Simulation summary

rhombohedral NaLiPb2F6 (R3) by r2SCAN => volume per atom 14 Å³/atom